First-principles data

Crystal & Space group & Case & Theory & Remark & Number of unpaired spins in the +1 charge state (4f electrons not counted) & Number of unpaired spins in the 0 charge state (4f electrons not counted) \\
\hline
DyPSe₃S & No. 2 & Zr_Dy defect & r²SCAN+rVV10 with HSE06 band edges & - & 0.00 & 1 \\
BaBi₂B₄O₁₀ & No. 14 & Pr_Bi defect, site 4e at 0.48 0.18 0.62 & r²SCAN with HSE06 band edges & further charges may be stable & 1 & 0.00 \\